Calculated properties

We ran HSE06 on the (010) surface of Ag2Cu2TeO6 (C2/m) (13.2 Å film) (remark: not the ground state) and found that its E_vac − E_VBM is 5.74 eV.
We ran PBEsol+D3 on a BaMgBiF(100) slab (P4/nmm, tetragonal) (7.0-Å-thick slab) and found that its E_vac − E_VBM is 2.91 eV.
When a two-dimensional structure of W3MoS4Te4 (Cm, monoclinic) (2L) is calculated with HISS, the E_vac − E_VBM is 5.48 eV.
We ran LDA on the (11-20) surface of KNaCu2Te2 (P-3m1) (8.8 Å film) and found that its E_vac − E_VBM is 4.46 eV.
We ran r²SCAN+D3(BJ)-ATM on an AgCd2AlSe4(100) slab (I-42m, tetragonal) (15.0-Å-thick slab) and found that its E_vac − E_VBM is 6.14 eV.
When an ordered Mg0.2Zn0.8Se(100) slab (I-4, tetragonal) (18.0-Å-thick slab) is calculated with r²SCAN, the E_vac − E_VBM is 5.98 eV.
We ran HSE06 on a two-dimensional structure of HBiSe2O6 (remark: doubtful) and found that its E_vac − E_VBM is 6.97 eV.
When a GdCuO2(11-20) slab (R-3m, rhombohedral) (7.2-Å-thick slab) is calculated with HISS, the E_vac − E_VBM is 5.08 eV.
When the (100) surface of ScAlO3 perovskite (Pnma) (5.2 Å film) is calculated with HSE06, the E_vac − E_VBM is 6.88 eV.
When an AcZnAsO(100) slab (P4/nmm, tetragonal) (8.3-Å-thick slab) is calculated with PBEsol, the E_vac − E_VBM is 3.70 eV.
We ran r²SCAN+SOC on the (010) surface of NaO2Br (P21/c) (11.3 Å film) and found that its E_vac − E_VBM is 4.71 eV.
We ran LDA on the (100) surface of Cd2OSe (Cmc21) (9.3 Å film) and found that its E_vac − E_VBM is 5.57 eV.
When a NaCl-type silver fluoride(001) slab (7.3-Å-thick slab) is calculated with r²SCAN, the E_vac − E_VBM is 5.50 eV.
We ran r²SCAN on the (11-20) surface of YAgOSe (R-3m) (7.9 Å film) and found that its E_vac − E_VBM is 5.25 eV.
We ran N12-SX on a NaBaAgSnSe4(100) slab (I-4, tetragonal) (11.1-Å-thick slab) and found that its E_vac − E_VBM is 5.97 eV.
When the (100) facet of HfGeO4 (hafnium germanate) (P-421m, tetragonal) (9.2-Å-thick slab) is calculated with r²SCAN, the E_vac − E_VBM is 7.67 eV.
When a two-dimensional structure of VSe2 (vanadium diselenide) (P-6m2, hexagonal) (1 monolayer) is calculated with HSE06+D3, the E_vac − E_VBM is 6.05 eV.
When the (110) surface of NaReF6 (Fm-3m) (8.9 Å film) is calculated with HSE06, the E_vac − E_VBM is 7.31 eV.
When an ordered Cd0.5Hg0.5S(110) slab (I-42d, tetragonal) (4.1-Å-thick slab) is calculated with r²SCAN, the E_vac − E_VBM is 5.96 eV.
When the (100) surface of GaAs (P42/mnm) (13.8 Å film) is calculated with r²SCAN+D3(BJ), the E_vac − E_VBM is 5.27 eV. Experimentally, GaAs (F-43m) has an ionisation energy of 5.34 eV (single crystal, (100) face, c(4x4) reconstruction).
When a Cu2HgSiSSe3(010) slab (Cm, monoclinic) (8.0-Å-thick slab) is calculated with HISS, the E_vac − E_VBM is 6.69 eV.
We ran LDA on a Ca2N2S(010) slab (C2/c, monoclinic) (3.9-Å-thick slab) and found that its E_vac − E_VBM is 3.10 eV.
We ran r²SCAN+rVV10 on a two-dimensional structure of Mn2GeI6 (P-31m, trigonal) (1 monolayer) (remark: not the ground state) and found that its E_vac − E_VBM is 6.05 eV.
We ran LDA on a Cs2TlCl5(100) slab (I4mm, tetragonal) (19.3-Å-thick slab) and found that its E_vac − E_VBM is 7.06 eV.